Calculated properties

formula & space group & functional & remark & mixing enthalpy with respect to Pmn21 BiNbTe$_{4}$ and Pmn21 BiNbSe$_{4}$ [meV atom⁻¹] \\
\hline
BiNbSeTe3 & Pmn2_1, no. 31 & PBE+D3(BJ) & doubtful: the cell and its end members may not have kept one structure & 12.01 \\
Bi$_{2}$Nb$_{2}$TeSe$_{7}$ & Pm & PBE+D3(BJ) & doubtful: the cell and its end members may not have kept one structure & 1.843 \\